crystal	system	functional	remark	modification-induced vacuum level shift, measured against the potential deep inside the slab [eV]
a rearranged form of bare monoclinic ZrO2(001), after adsorbing 5.6 HBr per nm²	1.07 nm² cell	HSE06//r2SCAN+rVV10	a rebuilt layer, which a real surface needn't reach	0.29
hydroxylated MgO(111) (13.1 bridging OH/nm²) after OH → Cl exchange at 9.8 sites per nm²	0.92 nm² slab cell	HSE06//r2SCAN+rVV10	a rebuilt layer, which a real surface needn't reach	3.39